## Al₂WO₆ (aluminum tungsten oxide) (space group P3̄1m, no. 162)
GGA-PBEsol results
effective mass of electrons: 1.52 mₑ

## CaMoN₂ (calcium molybdenum nitride) (space group P6₃/mmc, no. 194)
HSE results
effective mass of electrons: 0.41 mₑ

## Ag₂GaAlSe₄ (silver gallium aluminum selenide) (space group I4̄2m, no. 121)
GGA-PBEsol results
remark: doubtful: the gap is so narrow that the bands may be inverted
effective mass of electrons: 0.05 mₑ

## Al₇P₂As₂Sb₃ (space group I4̄m2, no. 119)
AM05 results
effective mass of electrons: 0.19 mₑ

## LiFeO₃ (lithium iron oxide) (space group R3̄, no. 148)
LDA+U results
remark: doubtful
effective mass of electrons: 4.54 mₑ

## SrZnW₂O₈ (strontium zinc tungsten oxide) (space group I4̄, no. 82)
r2SCAN-L results
effective mass of electrons: 0.90 mₑ

## Cd₂HgZn₃S₆ (cadmium mercury zinc sulfide) (space group P3m1, no. 156)
r²SCAN results
effective mass of electrons: 0.16 mₑ

## ZnAl₂SnN₄ (zinc aluminum tin nitride) (space group I4̄, no. 82)
HSE results
effective mass of electrons: 0.24 mₑ

## BaSrC₂O₆ (space group P2₁/m, no. 11)
GGA-PBEsol results
effective mass of electrons: 0.86 mₑ

## Al₄P₂AsSb (space group P4̄m2, no. 115)
r²SCAN results
effective mass of electrons: 0.28 mₑ

## MgS₂O₆ (space group R3, no. 146)
HSE06+D3(BJ) results
effective mass of electrons: 0.75 mₑ

## BaSr2Pb3Se5S (space group P1)
GGA-PBEsol results
effective mass of electrons: 0.22 mₑ

## KF3 (space group R-3m)
GGA-PBEsol results
remark: doubtful
effective mass of electrons: 2.76 mₑ

## BaRuCdH₆ (barium ruthenium cadmium hydride) (space group Cm, no. 8)
GGA-PBEsol results
effective mass of electrons: 1.00 mₑ

## NaBaAgSnSe₄ (space group I4̄, no. 82)
HISS results
effective mass of electrons: 0.24 mₑ

## IrPTe (space group Pmn21)
r2SCAN-L results
effective mass of electrons: 0.46 mₑ